Computed values

Q: What does rev-vdW-DF2 give for the band of the wag of BH2 bonded to B and N (mixed with the twist of BH2 bonded to B and N; the higher in wavenumber of 2 such; one mode per cell) at the reacting site after the step N-H* + B2H6 → N-B2H5* + H2 on (0001) surface of β-Si$_{3}$N$_{4}$ bearing 6.0 NH$_{2}$ and 6.0 NH per square nanometer (lateral cell size 1.5 nm²) (remark: such values missed their lab check in r2SCAN+rVV10; the product may have lower forms)?
A: The harmonic frequency ω is 1063 cm^-1.